compound  symmetry  system  theory  mean strain normal to the load axis [%]
TiGaAl  I41md  uniaxial strain ε = +2% along [001]  GGA-PBEsol  -0.405
FePtNi2  R-3m  uniaxial strain ε = +0.5% along [0001]  GGA-PBEsol  -0.133
CoAu3AgCd3  P4mm  -0.8% uniaxial strain along [001]  GGA-PBE  0.381
MgZn3O4  P3m1  uniaxial strain ε = -1% along [0001]  GGA-PBEsol  0.323
Ta2Mo2O11  R-3m  +1.5% uniaxial strain along [11-20]  PBE+D3(BJ)  -0.672
Bi2RuFeO6  R3  uniaxial strain ε = -1.5% along [0001]  GGA-PBE  0.326
SrBi2O6  P-31m  uniaxial strain ε = -1.5% along [0001]  GGA-PBEsol  0.279
β-tin Si  I41/amd  +1.5% uniaxial strain along [110]  GGA-PBEsol  -0.436
Sc2AlGaN4  P3m1  uniaxial strain ε = -3.6% along [1-100]  GGA-PBEsol  1.303
HfZr2N3  I4/mmm  uniaxial strain ε = +1.6% along [001]  GGA-PBEsol  -0.248
14H-silicon carbide  -  uniaxial strain ε = -1.6% along [11-20]  GGA-PBEsol  0.240
Cs2LiInCl6  P4/mmm  uniaxial strain ε = +1.2% along [110]  GGA-PBEsol  -0.374
TiMo3Fe8  P3m1  uniaxial strain ε = -0.5% along [0001]  DFT-LDA  0.149
LaYO3  P3m1  +2.4% uniaxial strain along [1-100]  GGA-PBE  -0.996
NiCu8Sb3  I-4m2  -1% uniaxial strain along [001]  GGA-PBEsol  0.384
Pb2TeS  R-3m  uniaxial strain ε = +2% along [11-20]  GGA-PBEsol  -0.660
InGa7Se7S  P3m1  uniaxial strain ε = -1% along [11-20]  PBE+D3(BJ)  0.224
MgLa6Al  P4/mmm  uniaxial strain ε = +3% along [001]  GGA-PBEsol  -0.907
BaCuP  P63/mmc  -0.5% uniaxial strain along [0001]  DFT-LDA  0.147
Ta5P6  P63/mcm  uniaxial strain ε = +3% along [11-20]  GGA-PBE  -0.764
TiNb2CN2  P3m1  -1.2% uniaxial strain along [11-20]  r²SCAN  0.383
TiMoC2  R-3m  uniaxial strain ε = +2.4% along [0001]  r²SCAN  -0.530
CdSc2Te4  I-4  uniaxial strain ε = -4.5% along [001]  r²SCAN  1.828
MoSSe  P-3m1  uniaxial strain ε = +4.5% along [0001]  PBE+D3(BJ)  -0.141
NaLiNb2O6  R3  +2% uniaxial strain along [0001]  GGA-PBEsol  -0.495
wurtzite beryllium telluride  -  uniaxial strain ε = +0.75% along [11-20]  GGA-PBEsol  -0.150
RbCa4AsO3  P-6m2  +0.8% uniaxial strain along [0001]  GGA-PBE  -0.075
AgCrSSe  R3m  uniaxial strain ε = +0.5% along [0001]  GGA-PBEsol  -0.224
Pt6GeSi2  P-6  +2% uniaxial strain along [0001]  r²SCAN  -0.708
Pt2Si3  P63/mmc  uniaxial strain ε = -1% along [1-100]  GGA-PBE  0.396
Fe2PCl  P4mm  uniaxial strain ε = -2% along [110]  rev-vdW-DF2  0.414
Ba4PbTi5O15  P4/mmm  uniaxial strain ε = -0.5% along [110]  r²SCAN  0.116